Ti3TaSi2 (space group Fmm2); PBEsol; E_f -0.72 eV atom⁻¹
Al3NiNb2 (space group R-3m); MACE-MPA-0 (machine-learned potential); E_f -0.52 eV atom⁻¹